DFT results

FeGa₂Te₄ (P-42m, no. 111) / DFT-HSE06 (remark: not the ground state) / largest spin moment on one atom: 3.611 μB
NaLuAs₂O₇ (C2, no. 5), lattice fixed to that of NaScAs₂O₇ / DFT-PBEsol (remark: without LO-TO splitting) / highest zone-center phonon frequency: 917 cm-1
ordered Ga₀.₇₅Al₀.₂₅As₀.₅Sb₀.₅ (P3m1, no. 156) / DFT-HSE06 / theoretical band gap: 0.3 eV
Hf2Si3C5 (Imm2) / PET-OMat-S (machine-learned potential) / bulk modulus: 185 GPa
Ti₄GaPb (P-6m2, no. 187) / DFT-PBEsol / volume: 17 Å³/atom
TiSb₂O₆F₂ (P-3, no. 147) / DFT (LDA) / volume: 14 Å³/atom
La₄S₂TeSeH₄ (C2/m, no. 12), +1.5% equibiaxial strain in (010), other strain components zero / DFT-HSE06 / theoretical band gap: 2.8 eV
LiTiRuAs (F-43m, no. 216) / optPBE-vdW / lowest optical phonon at the zone centre (negative if imaginary): 191.1 cm⁻¹
Y₂RuP (Amm2, no. 38) / DFT (LDA) / density of states within about 0.2 eV of the Fermi level: 0.537 states/eV per atom / mean Fermi velocity: 3.360 10⁵ m/s
Si3Ge7 (R3m), +2% biaxial strain in the (0001) plane, other dimensions held / AM05 / energy relative to the unstrained cell: 10.04 meV/atom / mean in-plane stress, positive in tension: 3.470 GPa
In₇P₂As₂Sb₃ (R3m, no. 160) / DFT-r2SCAN / formation energy: -0.3 eV/atom
Mg₃Sc₃Zn₂Al (P-62m, no. 189), lattice fixed to that of Mg₃Y₃Zn₂Al / DFT (LDA) / theoretical band gap: 0.0 eV
ordered Ni₅Sn₀.₅Ge₀.₅ (C2/m, no. 12) / vdW-DF-C09 / density of states within about 0.4 eV of the Fermi level: 1.335 states/eV per atom / spin polarisation near the Fermi level: -16.70 % / largest spin moment on one atom: 0.192 μB
HfPbO4 (I41/a) / DFT-PBEsol / volume: 12 Å³/atom
Sc₆LiCd₂Ga₃ (Immm, no. 71) / PET-OMAD-S (machine-learned potential) / transverse speed of sound in a polycrystal: 2.700 km/s / elastic Debye temperature: 333.8 K
HgPtCl6 (C2/m), -1.5% uniaxial strain along [001] / r²SCAN+D3(BJ) / energy relative to the unstrained cell: 0.514 meV/atom / uniaxial stress, positive in tension: -0.451 GPa